{"compound": "HfNbGaC", "space_group": "P3̄m1, trigonal", "method": "DFT (r2SCAN)", "compression modulus [GPa]": 167}
{"compound": "laihunite (Fe₃Si₂O₈)", "method": "r²SCAN+U", "compression modulus [GPa]": 131}